Compound	Symmetry	Case	Method	Remark	Isotropic hf interaction constant a of ⁶⁹Ga [MHz]	Dipolar hyperfine coupling T(⁶⁹Ga) (A∥ = A_iso + 2T) [MHz]
wurtzite GaN	P63mc	Rh on Ga's site, charge +1, spin 1/2, about C1 symmetry, nucleus: Ga with 4 N at 1.93 to 1.99 Å, 3.24 Å from the atom with the most spin	PBEsol on HSE06 geometries	the isotropic part lacks core polarization	37.8	2.41